Within GW (G0W0 from PBE), cooperite (platinum(II) sulfide) (-0.75% biaxial strain in the (001) plane) is found to have a calculated lowest direct band-gap energy E_dir of 1.156 eV. Experiment gives unstrained PtS (P42/mmc) a band gap of 0.64 eV (thermal gap).
Within PET-OMat-S (machine-learned potential), monoclinic Nb10Ta [No. 12] (at 5 GPa) is found to have a mean atomic volume of 18 Å3/atom.
Within r²SCAN, Ba2Pt3AgSn4 [P-4m2] is found to have a mean atomic volume of 25 Å3/atom.
Within BEEF-vdW, rhombohedral Eu2PBr [No. 166] (+2% uniaxial strain along [11-20]) is found to have a mean Fermi speed of 0.459 10⁵ m/s, a DOS spin polarization near E_F of 98.66 % and a largest local magnetic moment (spin contribution) of 6.620 Bohr magnetons.
monoclinic CuLi2SbS4 [No. 7] (-2% biaxial strain in the (001) plane) was studied in CHGNet 0.3.0 (machine-learned potential), where its mean atomic volume equals 21 Å3/atom.
Within rigid-ion Morse (force field), trigonal ZnCa2O3 [No. 164] is found to have an elastic stiffness c44 of 82.34 GPa, an isotropic Poisson ratio (VRH) of 0.318, a polycrystalline longitudinal elastic wave velocity v_l of 6.777 km s⁻¹, a transverse acoustic velocity v_T in polycrystalline form of 3.502 km s⁻¹ and a θ_D from elastic constants of 509.1 K.
Within MACE-MPA-0 (machine-learned potential), triclinic Ta2P2SO [No. 2] is found to have an E_form of -1.0 eV/atom.
Within SOGGA, tetragonal Ni2Pt3Co2 [No. 107] (+2.4% uniaxial strain along [110]) is found to have a net spin moment of 0.9 μB per atom.
tetragonal NiNa2H4 [No. 139] was studied in HSE, where its calculated electronic band gap equals 0.0 eV.
hexagonal NbS (niobium monosulfide) [No. 187] (+1% biaxial strain in the (10-10) plane) was studied in r2SCAN+rVV10+SOC, where its DOS within ~0.2 eV of E_F equals 0.606 states/eV per atom, its mean Fermi speed equals 5.787 10⁵ m/s, its strain energy equals 3.635 meV/atom and its ⟨σ_∥⟩ (tension positive) equals 3.696 GPa.
Fe6CdSi [R-3m] (spins ferromagnetic) was studied in LAK, where its calculated electronic band gap equals 0.0 eV.
trigonal HfFr2F6 [No. 164] was studied in r2SCAN0, where its calculated lowest direct band-gap energy E_dir equals 10.13 eV.
Ag2Bi2ZrO4Se2 [I4/mmm] (+0.75% biaxial strain in the (001) plane) was studied in GGA-PBEsol, where its hole effective mass (harmonic mean over directions) equals 0.559 m_e, its 50th-percentile optical transition energy equals 3.896 eV, its strain energy equals 1.322 meV/atom and its ⟨σ_∥⟩ (tension positive) equals 1.909 GPa.
Within GAM, Na2AgBiS4 [P-42c] (P-4 order with 67% unlike pairs) (remark: doubtful: the gap is so narrow that the bands may be inverted) is found to have a hole effective mass (harmonic mean over directions) of 2.171 m_e.
Within MS0, rhombohedral ZrCaPI [No. 160] is found to have a mean atomic volume of 26 Å3/atom.
orthorhombic In4AsSb3 [No. 38] was studied in PET-OMat-S (machine-learned potential), where its ΔE relative to the I-42m configuration equals 6.624 meV/atom.